Calculated properties

At the r2SCAN level, hexagonal 4H-SiC with Al at a doping level of 10^20.1 cm⁻³ (growth conditions: 2050 °C, anion share 1) shows a log₁₀ of the hole density in cm⁻³ of 19.57, an acceptor depth of 0.160 eV, a log10 of the compensating charge density in e/cm³ of 15.37 and a chemical-potential supersaturation of -0.434 eV.